Calculated properties

WC predicts that SnCuNb (space group No. 62) has a density of states within about 0.4 eV of the Fermi level of 0.339 states/eV per atom.

vdW-DF2 gives nickel replacing iron (NiFe) in cubic FeSrO3 (1 in every 8 substituted) a density of states within about 0.4 eV of the Fermi level of 0.280 states/eV per atom, a spin polarisation near the Fermi level of -35.73 %, a net spin moment of the cell of 25.4 μB and a largest spin moment on one atom of 2.740 μB.

r2SCAN predicts that zirconium replacing tantalum (ZrTa) (3-fold site) in NbTa2N3 (space group No. 174) (1 in every 12 substituted) has a density of states within about 0.4 eV of the Fermi level of 0.090 states/eV per atom.

HSEsol predicts that Ir4PdTi11 (space group No. 71) (two solute atoms near each other) has a density of states within about 0.4 eV of the Fermi level of 0.850 states/eV per atom.

HSE06 predicts that palladium replacing platinum (PdPt) (site 4 of 4) in Sn2CuPt9 (space group No. 123) (1 in every 18 substituted) has a density of states within about 0.4 eV of the Fermi level of 0.548 states/eV per atom.

r2SCAN gives copper replacing cobalt (CuCo) in NiCo2Ti2Si4 (space group No. 164) (x_Cu = 12.5%) (remark: doubtful: the average over energy may be far from the value at the Fermi level itself, and can even change the other way) a density of states within about 0.4 eV of the Fermi level of 0.427 states/eV per atom.

optB88-vdW gives A15 AuV3 (space group No. 223) a density of states within about 0.4 eV of the Fermi level of 1.421 states/eV per atom.

HISS predicts that Ga2Rh18La3Si10 (space group No. 5) (dopants far apart) has a density of states within about 0.4 eV of the Fermi level of 0.268 states/eV per atom.

r²SCAN+SOC gives VTiGe (space group No. 129) a density of states within about 0.4 eV of the Fermi level of 0.567 states/eV per atom.

PBEsol gives carbon replacing boron (CB) in AlB2-type ScB2 (1 in every 16 substituted) a density of states within about 0.4 eV of the Fermi level of 0.292 states/eV per atom.

r²SCAN+SOC predicts that Al3Pt12Ta (space group No. 123) has a density of states within about 0.4 eV of the Fermi level of 0.427 states/eV per atom.

BEEF-vdW predicts that Cu2SiTe4 (space group No. 111) has a density of states within about 0.4 eV of the Fermi level of 0.669 states/eV per atom.

r²SCAN+rVV10 predicts that neutral hydrogen in an interstitial position (H_i) in GaCrTaC (space group No. 187) (32-atom supercell) has a density of states within about 0.4 eV of the Fermi level of 0.398 states/eV per atom, a spin polarisation near the Fermi level of 25.40 %, a net spin moment of the cell of 15.52 μB and a largest spin moment on one atom of 1.968 μB.

MS0 gives Ta2Nb3Ti3C6 (space group No. 6) a density of states within about 0.4 eV of the Fermi level of 0.395 states/eV per atom.

PBEsol gives neutral hydrogen in an interstitial position (H_i) in Ga2YSb (space group No. 123) (32-atom supercell) a density of states within about 0.4 eV of the Fermi level of 0.355 states/eV per atom.

HSE06 predicts that Sn3Pd2Cu6 (space group No. 12) has a density of states within about 0.4 eV of the Fermi level of 0.244 states/eV per atom and an energy of mixing from Pd8Sn3 and Cu8Sn3 in the C2/m structure of -49.80 meV/atom.